DFT results

At the HSE06 level, rhombohedral Al4NiRh2Ir [No. 166] shows a calculated electronic band gap of 0.00 eV.